DFT results

[SevenNet-0 (machine-learned potential)] Mn2CoZnF8 (space group P2/m): bulk modulus B = 87 GPa